Simulation summary

reaction Cu(acac)2* + H* → Cu(acac)* + Hacac* on Al-terminated θ-CuAl2(001), Hacac: acetylacetone (enol), acac: acetylacetonate / r2SCAN+rVV10//rev-vdW-DF2 (remark: this method puts whole depositions too far uphill; the surface itself rearranges) / reaction energy (each species adsorbed separately): -0.49 eV
amorphous Si4O5N2, reaction Si-O + H2 → Si-H + H-O of one molecule with one Si-O bond, at one 1.65 Å bond picked as typical, with the attacked Si bonded to 2 O and 2 N, and the leaving O to 2 Si at an angle of 139° to the bond / rev-vdW-DF2 on r2SCAN+rVV10 geometries (remark: the same calculation in r2SCAN+rVV10 missed its lab check on reaction energies; a learned potential made the glass) / reaction energy (from the free gas and the empty glass, negative if favourable): 1.94 eV
alpha-cristobalite SiO<sub>2</sub> (101) surface, single silanol coverage 4.9 /nm², reaction O-SnMe(NMe2)2* + O3 → O-Sn(NMe2)2(OOOMe)* (oxidant's insertion; following O-H* + SnMe(NMe2)3 → O-SnMe(NMe2)2* + HNMe2; the grafted Sn is bonded to one O of the surface), 1.63 nm² surface cell / rev-vdW-DF2//r2SCAN+rVV10 (remark: not checked against measurements) / reaction energy (from the separated reactants to the product): -2.16 eV
elementary step CHCCHC* → 2CHC* on the Rh(100) surface / rev-vdW-DF2 (remark: not checked against measurements) / reaction energy (each species adsorbed separately): -0.22 eV
surface reaction CH<sub>2</sub>C(CH)NCCHN_ads → CH<sub>2</sub>C(C)NCCHN_ads + H_ads on CoSi<sub>2</sub>(110), Co/Si termination / r2SCAN+rVV10//rev-vdW-DF2 (remark: not checked against measurements) / reaction energy (each species adsorbed separately): 0.94 eV
Si<sub>2</sub>H<sub>6</sub>* dissociation into SiH<sub>3</sub>SiH<sub>2</sub>* and H* on Si-terminated Mo<sub>3</sub>Si(110) with 7.4 preadsorbed Br atoms per nm², surface cell area 1.35 nm² / r2SCAN+rVV10//rev-vdW-DF2 (remark: not checked against measurements; the layer rearranges into a higher form than its reference, and a lower one may exist; an adsorbed state may be short-lived) / reaction energy (each species adsorbed separately): 0.13 eV
the reaction CH3C* → CH2C* + H* on Al-terminated D023-ZrAl3(110) / rev-vdW-DF2 (remark: not checked against measurements) / reaction energy (each species adsorbed separately): -0.02 eV
reaction CO* → C* + O* on Si-terminated HfSi(210) (axes b < c < a) / r2SCAN+rVV10//rev-vdW-DF2 (remark: not checked against measurements; the surface itself rearranges) / reaction energy (each species adsorbed separately): -1.01 eV
(110) surface of silicon with every outermost atom terminated by a single hydrogen atom, etch step (*Si)(*SiH)SiF2 + HF(g) + HF(g) → (*Si)SiF3 + *SiH2 + HF(g) (HF breaking the Si-Si chain bond, with a second HF as the proton's relay; once the site has reacted with 1 HF), 1.25 nm² surface cell / HSE06-D3(BJ)//r2SCAN+rVV10 (remark: not checked against measurements; other bonds change too) / reaction energy (from the separated reactants to the separated products): -0.55 eV / reaction energy (from the separated reactants to the adsorbed products, before desorption): -0.82 eV / desorption energy of the gaseous product: 0.26 eV
HCOOH* → HCOO* + H* on ethylbenzene-precovered Ru(10-15) (1.8 molecules/nm²), 1.69 nm² cell, PhEt: ethylbenzene / rev-vdW-DF2 (remark: not checked against measurements; an adsorbed state may be short-lived) / reaction energy (each species adsorbed separately): -1.62 eV
amorphous SiOCN with 11% H (modelled as Si40O40N18C10H14), reaction Si-N + HBr → Si-Br + H-N of one molecule with one Si-N bond, at one 1.73 Å bond picked as typical, with the attacked Si bonded to 3 O and 1 N, and the leaving N to 3 Si at angles of 115° and 122° to the bond / r2SCAN on r2SCAN+rVV10 geometries (remark: the same calculation in r2SCAN+rVV10 missed its lab check on reaction energies; the glass is a bond-switching model) / reaction energy (from the free gas and the empty glass, negative if favourable): 0.90 eV
reaction MoH2Cp2* + O* → MoH2(cyclo[CCHCHCHCH])(Cp)* + OH* on Mo(110) / RPBE//rev-vdW-DF2 (remark: this method puts whole depositions too far uphill; an adsorbate's ring lies on the surface, and has nearly left its metal) / reaction energy (each species adsorbed separately): 0.19 eV
β-Si3N4(0001) with 6.0 NH2 and 6.0 NH per nm², reaction N-SiH(NMe2)2* + NH2 → N-SiH(NMe2)(NMeCH2)* + NH3 (hydrogen abstraction by a radical; following N-H* + SiH(NMe2)3 → N-SiH(NMe2)2* + HNMe2; the grafted Si is bonded to one NH of the surface), 1.50 nm² cell / r2SCAN+rVV10 (remark: not checked against measurements) / reaction energy (from the separated reactants to the separated products): -0.75 eV / reaction energy (from the separated reactants to the adsorbed products, before desorption): -0.94 eV / desorption energy of the gaseous product: 0.20 eV
reaction AlH(Me-amd)* → Al(Me-amd)* + H* on Al/Cu-terminated η2-CuAl(001) (axes b < c < a), Me-amd: N,N'-dimethylacetamidinate / optB88-vdW//rev-vdW-DF2 (remark: this method puts whole depositions too far uphill) / reaction energy (each species adsorbed separately): 0.68 eV
the reaction CH3CH(CH3)NCHCHNC(CH3)CH3* → CH3C(CH3)NCHCH* + CH3CH(CH3)N* on Al-terminated Ni2Al3(10-11) / optB88-vdW//rev-vdW-DF2 (remark: not checked against measurements) / reaction energy (each species adsorbed separately): -0.51 eV
reaction Ir(MeCp)(cod)* + O* → Ir(cyclo[CH2CH2CHCHCH2CHCHCH])(MeCp)* + OH* on Ir(100), cod: 1,5-cyclooctadiene / rev-vdW-DF2 (remark: this method puts whole depositions too far uphill; an adsorbate's ring lies on the surface, and has nearly left its metal; close to its periodic image, so may depend on the cell's size) / reaction energy (each species adsorbed separately): -3.41 eV
otherwise adsorbate-free InN(10-10) surface, reaction Ga(CH3)2* + H* → GaCH3* + CH4(g) (elimination from an adsorbed fragment; the group's CH3 leaves with the other site's H) at two bonded surface atoms (In-H and N-Ga(CH3)2), 1.61 nm² surface cell / RPBE//r2SCAN+rVV10 (remark: not checked against measurements; a carrier lies partly on the slab's underside; the surface rearranged as it relaxed) / reaction energy (to the separated products): -0.44 eV / reaction energy (to the adsorbed products, before desorption): -0.29 eV / desorption energy of the gaseous product: -0.15 eV
reaction SiH<sub>2</sub>I<sub>2</sub>* → SiH<sub>2</sub>I* + I* on Ru/Si-terminated CsCl-type RuSi(110) with 2.1 trimethylenemethane (tmm) per nm² preadsorbed, 0.97 nm² cell, tmm: trimethylenemethane / r2SCAN+rVV10//rev-vdW-DF2 (remark: not checked against measurements; the surface itself rearranges; the layer rearranges into a higher form than its reference, and a lower one may exist; it may split as it lands) / reaction energy (each species adsorbed separately): -1.47 eV
(110) surface of RuAl with 4.0 terrace F per nm², etch step *RuF + *F → RuF2(g) (the Ru is an adatom, and takes F from the terrace), 1.00 nm² surface cell / rev-vdW-DF2//r2SCAN+rVV10 (remark: not checked against measurements; its electronic state is in doubt; r2SCAN+rVV10's magnetism here may be an artefact; the open-shell product is less sure) / reaction energy (to the separated products): 4.95 eV / desorption energy of the gaseous product: 3.83 eV / desorption energy of the gaseous product (from its lowest adsorbed form found): 4.67 eV
dissociation of adsorbed Mo(PF<sub>3</sub>) into adsorbed Mo and adsorbed PF<sub>3</sub> on the Si-terminated Mo<sub>5</sub>Si<sub>3</sub>(110) surface / RPBE//rev-vdW-DF2 (remark: this method puts whole depositions too far uphill; a ligand is bound by another atom than usual) / reaction energy (each species adsorbed separately): 0.23 eV
Ge(111), with one H on each top Ge atom, etch step (*Ge)SiH(OH)2 → *GeH + Si(OH)2(g) (Si(OH)2 leaving), 1.25 nm² cell / HSE06-D3(BJ)//r2SCAN+rVV10 (remark: not checked against measurements) / reaction energy (to the adsorbed products, before desorption): 1.67 eV
reaction SiI* + H* → HI* + Si* on Si/Ti-terminated Ti5Si3(0001) / rev-vdW-DF2 (remark: not checked against measurements; the program warned about an electronic state) / reaction energy (each species adsorbed separately): 2.05 eV
β-PbF2(111), ligand transfer F* + SiHCl(CH3)2 → Cl* + SiHF(CH3)2, which hands Cl to a top Pb atom (originally bonded to 7 F), 1.35 nm² cell / HSE06-D3(BJ)//r2SCAN+rVV10 (remark: not checked against measurements; may include a rearrangement of the surface; other bonds change too) / reaction energy (from the separated reactants to the separated products): -0.56 eV / desorption energy of the gaseous product: 0.63 eV
(110) surface of NiAl with 4.3 terrace Br per nm², etch step *NiBr + *Br → NiBr2(g) (the Ni is an adatom, and takes Br from the terrace), 0.92 nm² surface cell / rev-vdW-DF2//r2SCAN+rVV10 (remark: not checked against measurements; a structure isn't fully relaxed) / reaction energy (to the adsorbed products, before desorption): 0.05 eV
surface reaction Hf(NH<sub>2</sub>)Br<sub>3</sub>_ads → Hf(NH<sub>2</sub>)Br<sub>2</sub>_ads + Br_ads on HfN(100), Hf/N termination / RPBE//rev-vdW-DF2 (remark: this method puts whole depositions too far uphill) / reaction energy (each species adsorbed separately): 0.46 eV
the reaction dmap* + HI* → Hdmap* + I* on Cu(111), Hdmap: 1-dimethylamino-2-propanol, dmap: 1-dimethylamino-2-propoxide / RPBE//rev-vdW-DF2 (remark: not checked against measurements) / reaction energy (each species adsorbed separately): -1.55 eV
the reaction Ta(CO)2* → Ta(CO)* + CO* on N-terminated ε-TaN(10-11) / rev-vdW-DF2 (remark: this method puts whole depositions too far uphill) / reaction energy (each species adsorbed separately): 0.82 eV
F-terminated diamond(111) with one F per top C atom, etch step (*C)3CF + F(g) → (*C)2CF2 + *C• (F• breaking the C-C back bond), 0.88 nm² surface cell / rev-vdW-DF2//r2SCAN+rVV10 (remark: not checked against measurements; its electronic state is in doubt) / reaction energy (from the separated reactants to the product): 4.42 eV
surface CH<sub>3</sub>C(C)NCCHN splitting into CH<sub>3</sub>C(C)NC and HCN, all adsorbed, on Al/Co-terminated CoAl(110) precovered with 3.3 AlCl per nm², surface cell area 0.91 nm² / rev-vdW-DF2 (remark: not checked against measurements) / reaction energy (each species adsorbed separately): -0.80 eV
reaction of adsorbed Mo(NH<sub>3</sub>)I<sub>3</sub> to form adsorbed Mo(NH<sub>2</sub>)(HI)I<sub>2</sub> at the molybdenum/nitrogen-terminated (001) face of beta-phase Mo<sub>2</sub>N / r2SCAN+rVV10//rev-vdW-DF2 (remark: this method puts whole depositions too far uphill; may include the slab's own magnetism; close to its periodic image, so may depend on the cell's size) / reaction energy (each species adsorbed separately): 1.13 eV
a-In<sub>2</sub>O<sub>3</sub>, reaction In-O + HCl → In-Cl + H-O of one molecule with one In-O bond, one bond selected for low product energy, r = 2.02 Å, CN(attacked In) = 5 O, CN(leaving O) = 3 In, angles to the bond at the leaving atom 91° and 119° / rev-vdW-DF2 on r2SCAN+rVV10 geometries (remark: the same calculation in r2SCAN+rVV10 missed its lab check on reaction energies; a learned potential made the glass; other bonds change too; the search is unsure in glasses with a metal; the molecule falls apart with no barrier; the attacked bond doesn't fully break) / reaction energy (from the free gas and the empty glass, negative if favourable): -0.19 eV
a-La<sub>2</sub>Hf<sub>2</sub>O<sub>7</sub>, reaction Hf-O + H2O → Hf-OH + H-O of one molecule with one Hf-O bond, local environment of one typical 2.27 Å bond: 6 O around the attacked Hf, 2 Hf and 2 La around the departing O, with angles of 90°, 97° and 171° to the bond at the latter / r2SCAN+rVV10 (remark: this method missed its lab check on reaction energies; a learned potential made the glass; other bonds change too; the search is unsure in glasses with a metal; the molecule falls apart with no barrier; the energy may include a settling of the glass) / reaction energy (from the free gas and the empty glass, negative if favourable): -0.54 eV